KFeScS3 in P2_1/m was studied in r2SCAN, where its computed direct band gap equals 0.22 eV.

Ba2La2CoTe2O12 in R-3 was studied in HSE06, where its computed direct band gap equals 4.05 eV and its computed E_g^SOC equals 4.01 eV.

BaAuScS3 in P2_1/m was studied in r2SCAN, where its computed direct band gap equals 0.25 eV and its computed E_g^SOC equals 0.21 eV.

Ca(OH)Cl in P3m1 was studied in HSE06, where its computed direct band gap equals 6.75 eV and its computed E_g^SOC equals 6.71 eV.

Rb2CdThS4 in P2/m was studied in HSE06, where its computed direct band gap equals 3.09 eV, its computed E_g^SOC equals 2.86 eV and its computed smallest direct gap including spin–orbit coupling (SOC) equals 3.09 eV.

Within r2SCAN+rVV10, C14H16 in P-1 is found to have a computed direct band gap of 4.49 eV.

Within HSE06, Zr3Ni4Bi2Sb2 in I-42m is found to have a computed direct band gap of 1.30 eV, a computed E_g^SOC of 0.59 eV and a computed smallest direct gap including spin–orbit coupling (SOC) of 1.25 eV.

chlorapatite (Ca5(PO4)3Cl) in P6_3/m was studied in HSE06, where its computed direct band gap equals 7.32 eV and its computed E_g^SOC equals 7.17 eV.

Within HSE06, LiUCl6 in C2 is found to have a computed direct band gap of 3.56 eV.

LiMo4O6(PO4)4 in P-1 was studied in r2SCAN+U, where its computed direct band gap equals 1.17 eV.

RbMgBO3 in P213 was studied in HSE06, where its computed direct band gap equals 6.34 eV and its computed E_g^SOC equals 6.19 eV.

Within r2SCAN+U, Li4CoPtO6 in C2 is found to have a computed direct band gap of 1.28 eV and a computed E_g^SOC of 0.95 eV.

LiSr2GeH in P2_1/m was studied in HSE06, where its computed direct band gap equals 1.12 eV and its computed E_g^SOC equals 1.08 eV.

C5H14N2O7Se2V in P2_1 was studied in HSE06, where its computed direct band gap equals 4.07 eV.

Cu2HfBr6 in R-3 was studied in HSE06, where its computed direct band gap equals 3.24 eV, its computed E_g^SOC equals 2.81 eV and its computed smallest direct gap including spin–orbit coupling (SOC) equals 3.22 eV.

Within HSE06, BaMnF4 in I41/amd is found to have a computed direct band gap of 5.15 eV.